Simulation summary

With r²SCAN, we obtain for La2Hf2O5S2 (No. 139) a mean Bader basin volume V_Bader of La of 18.4 Å3, a mean Bader basin volume V_Bader of Hf of 11.0 Å3, a mean Bader basin volume V_Bader of O of 16.2 Å3 and a mean Bader basin volume V_Bader of S of 25.5 Å3. Calculations on niobium vanadium cobalt germanide (NbVCo2Ge2) (No. 6) with r2SCAN shifted to the HSE06 gap yield a n(0) of 4.42, an ε∞ of 19.5, an index of refraction n for 589 nm light of 6.02, a birefringence in the long-wavelength limit of 0.014, a birefringence value (Δn) at λ = 589 nm of 0.138 and an absorption threshold for vertical transitions at α = 1 μm⁻¹ of 2.06 eV. With r²SCAN, we obtain for barium nickel germanide (BaNiGe) (No. 198) a σ_abs/V for a small spherical nanoparticle in water at λ = 400–700 nm of 21 μm²/μm³ and a σ_abs/V for a small spherical nanoparticle in water at λ = 700–1350 nm of 5.7 μm²/μm³. With r²SCAN, we obtain for NaEuAs2O7 (No. 5) a net magnetization of 0.43 T. With r2SCAN+rVV10, we obtain for yttrium tin arsenide (Y2SnAs) (No. 166) an As quadrupolar coupling magnitude of 0.825 MHz and a highest pure quadrupole resonance frequency of arsenic of 0.413 MHz. With r²SCAN, we obtain for Hf6InN (R-3) a zz component of the Hf electric-field-gradient tensor in its principal axis system of 15.6 ×10²¹ V/m², a Hf quadrupolar asymmetry parameter ηQ of 0.87, a Hf quadrupolar coupling magnitude of 1273 MHz, a highest pure quadrupole resonance frequency of hafnium of 251 MHz, a zz component of the In electric-field-gradient tensor in its principal axis system of 3.92 ×10²¹ V/m² and an In quadrupolar asymmetry parameter ηQ of 0.00. With r2SCAN+rVV10, we obtain for C6H10N8S2 (No. 15) a zz component of the S electric-field-gradient tensor in its principal axis system of -23.5 ×10²¹ V/m², a S quadrupolar asymmetry parameter ηQ of 0.83, a S quadrupolar coupling magnitude of 39.4 MHz and a highest pure quadrupole resonance frequency of sulfur of 21.8 MHz. With r2SCAN+U+rVV10, we obtain for cobalt iron oxide (Co9FeO20) (No. 2) a bulk modulus B of 78 GPa.